Q: What does DFT-HSE06 give for the neutral Mg self-interstitial (Mg_i) in Mg6Ga5N (space group R-3c) (supercell size: 24 atoms)?
A: The average DOS within approximately ±0.4 eV of the Fermi level is 0.267 states/eV per atom.

Task: estimate the DFT-HSE06 result for the (100) surface of Y3Pd2 (space group P4/mbm) (11.5 Å film).
Answer: work function φ 3.24 eV

Task: estimate the DFT-r2SCAN result for a neutral missing In atom (VIn) (next to 4 P) in In2NP (space group Pmm2) (24-atom cell, μi = μi(pure element)).
Answer: formation enthalpy 2.47 eV

Q: What does rVV10 give for Zr3VTe8 (space group R-3m)?
A: The a-axis length is 7.874 Å and the c lattice constant is 20.88 Å.

Q: What does r2SCAN+D3(BJ) give for Al-site Ge (GeAl) (site 2 of 4) in Al2TeSe (space group P3m1) (1 out of 16)?
A: The a-axis length is 3.934 Å, the c lattice constant is 16.76 Å, the avg. dopant–NN distance (4 neighbors) is 2.583 Å and the change in average atomic volume is 0.519 %.

Task: estimate the PET-OMat-S (machine-learned potential) result for the (11-20) surface of Mg2HgZn2Se5 (space group R3m) (8.3 Å film).
Answer: surface formation energy 0.28 J/m^2

Q: What does DFT-PBEsol give for BeHgZn3Te5 (space group Imm2)?
A: The vt (polycrystal) is 1.941 km s⁻¹ and the θD from the mean sound velocity is 212.6 K.

Task: estimate the DFT (LDA) result for Cu3Ru3Ir2 (space group P-3m1).
Answer: average DOS within approximately ±0.4 eV of the Fermi level 0.841 states/eV per atom

Q: What does DFT-r2SCAN give for Hf2ZrCoCu2Al3 (space group Amm2)?
A: The formation energy per atom is -0.50 eV atom⁻¹.

Task: estimate the DFT-PBEsol result for a neutral missing Fe atom (VFe) (site 1 of 4) in Fe4Co3PtNi2 (space group Amm2) (supercell size: 50 atoms).
Answer: average DOS within approximately ±0.4 eV of the Fermi level 1.134 states/eV per atom, spin polarisation of the electronic states near the Fermi level -32.55 %, total spin magnetic moment of the cell 80.96 Bohr magnetons and largest local magnetic moment (spin contribution) 2.724 Bohr magnetons

Q: What does DFT (LDA) give for the (101) surface plane of Hf3Mn2Ir (space group P4/mmm) (thickness t = 12.0 Å)?
A: The average DOS within approximately ±0.2 eV of the Fermi level is 0.649 states/eV per atom, the spin polarisation of the electronic states near the Fermi level is -16.06 % and the largest local magnetic moment (spin contribution) is 3.890 Bohr magnetons.

Q: What does DFT-PBEsol give for Cu-site Mn (MnCu) in RhCu2Al4 (space group Cmmm) (1 out of 8)?
A: The a-axis length is 5.991 Å, the lattice parameter b is 8.131 Å, the c lattice constant is 4.066 Å, the avg. dopant–NN distance (12 neighbors) is 2.620 Å and the change in average atomic volume is -0.168 %.

Q: What does r2SCAN+rVV10 give for the (111) surface plane of VPd3 (space group Pm-3m) (thickness t = 6.6 Å)?
A: The average DOS within approximately ±0.2 eV of the Fermi level is 0.860 states/eV per atom, the spin polarisation of the electronic states near the Fermi level is 56.34 % and the largest local magnetic moment (spin contribution) is 2.204 Bohr magnetons.

Q: What does HSEsol give for the (100) surface plane of HgZn4Te5 (space group I-4m2) (thickness t = 8.7 Å)?
A: The E_vac − E_VBM is 5.60 eV.

Q: What does DFT-r2SCAN give for S-site Br (BrS) (site 3 of 3) in Cd6S5Se (space group P2/m) (1 out of 10)?
A: The a-axis length is 6.771 Å, the lattice parameter b is 3.914 Å, the c lattice constant is 9.591 Å, the avg. dopant–NN distance (6 neighbors) is 2.943 Å and the change in average atomic volume is 2.187 %.

Task: estimate the DFT-HSE06 result for a neutral P vacancy (site 3 of 8) in In3GaP4 (space group R3m) (48-atom cell) (remark: doubtful).
Answer: total spin magnetic moment of the cell 1 Bohr magnetons

Q: What does DFT-r2SCAN give for Cd3Hg2S5 (space group Imm2)?
A: The calculated energy band gap is 0.69 eV.

Task: estimate the HISS result for the (10-10) surface plane of GdPt2In (space group P63/mmc) (thickness t = 7.9 Å).
Answer: calculated energy band gap 0.00 eV

Task: estimate the DFT-r2SCAN result for W-site Nb (NbW) (site 2 of 2) in HfW3C4 (space group P-1) (1 out of 12) (remark: doubtful: the cells may differ in a second way, such as a distortion that only some of them made, so their differences needn't come from the stated change).
Answer: average DOS within approximately ±0.4 eV of the Fermi level 0.285 states/eV per atom

Q: What does SOGGA give for the (100) surface plane of NaMg2AlSe4 (space group I-42m) (thickness t = 12.6 Å)?
A: The calculated min. direct gap is 1.613 eV.

Task: estimate the DFT-PBEsol result for Ge-site Pb (PbGe) (site 2 of 3) in Ca2Pt3NiGe4 (space group C222) (1 out of 12).
Answer: ΔE_sub 1.27 eV

Task: estimate the SevenNet-0 (machine-learned potential) result for the (100) surface plane of TiTa (space group Cmmm) (thickness t = 4.6 Å).
Answer: surface formation energy 1.79 J/m^2

Task: estimate the GW (G0W0@r2SCAN) result for MgH4O2I2 (space group C2/m).
Answer: calculated widest gap in the density of states around EF 6.263 eV and calculated highest occupied to lowest unoccupied eigenvalue gap 6.263 eV

Task: estimate the r2SCAN+SOC result for LaPtGa2Al (space group Imm2).
Answer: average DOS within approximately ±0.2 eV of the Fermi level 0.443 states/eV per atom